Simulation summary

* clean (100) surface of silicon with buckled dimers in a p(2×2) arrangement, one impact of a neutral 50 eV Ar atom, incident at 30° from the normal, on a line that passes 0.40 Å from Si 0.7 Å below the top and 1.33 Å from Si 1.4 Å below the top, slab at 0 K, depths below the host's highest atom, negative above it: r²SCAN molecular dynamics (remark: one trajectory, not a mean) potential energy change ΔV at 243.5 fs along the trajectory 17.38 eV, potential energy change ΔV at 369.5 fs along the trajectory 12.73 eV
* bare Pt(111) surface, one impact of a neutral 14.3 eV Xe atom, incident axis tilted 45° from the surface normal, two top-layer Pt atoms 1.69 and 0.41 Å off axis, slab T = 0 K, depth from the top host atom (+ below, − above): r²SCAN molecular dynamics (remark: one trajectory, not a mean) potential energy change ΔV at 1.3 fs along the trajectory -0.07 eV, potential energy change ΔV at 16.5 fs along the trajectory -0.10 eV, potential energy change ΔV at 30.6 fs along the trajectory -0.11 eV, potential energy change ΔV at 44.8 fs along the trajectory -0.01 eV, potential energy change ΔV at 59 fs along the trajectory 0.67 eV, potential energy change ΔV at 74.2 fs along the trajectory 3.46 eV
* bare W(100) surface, one impact of a neutral 15 eV He atom, normally incident, aimed 1.18 Å from one top-layer W atom and 1.79 Å from another, substrate temperature 0 K, depths relative to the highest substrate atom, negative above it: r²SCAN molecular dynamics (remark: one trajectory, not a mean) potential energy change ΔV at 0.5 fs along the trajectory 0.05 eV, potential energy change ΔV at 2.9 fs along the trajectory 0.18 eV, potential energy change ΔV at 5.3 fs along the trajectory 0.50 eV, potential energy change ΔV at 7.8 fs along the trajectory 1.46 eV, potential energy change ΔV at 10.5 fs along the trajectory 5.43 eV, potential energy change ΔV at 11.1 fs along the trajectory 6.38 eV
* fluorinated monoclinic HfO2(-111), with 18.3 F per nm², one impact of a neutral 25 eV Ar atom, incident along the normal, aimed at a point 0.1 Å from the highest Hf atom, on a line that passes 0.54 Å from F 1.8 Å above the top and 0.10 Å from Hf at the top, slab at 0 K, depths below the host's highest atom, negative above it: r²SCAN molecular dynamics (remark: one trajectory, not a mean) potential energy change ΔV at 43.4 fs along the trajectory 8.81 eV, potential energy change ΔV at 61.1 fs along the trajectory 13.34 eV, potential energy change ΔV at 99.3 fs along the trajectory 12.56 eV, potential energy change ΔV at 117.3 fs along the trajectory 11.81 eV, potential energy change ΔV at 132.3 fs along the trajectory 11.90 eV, potential energy change ΔV at 162.3 fs along the trajectory 11.46 eV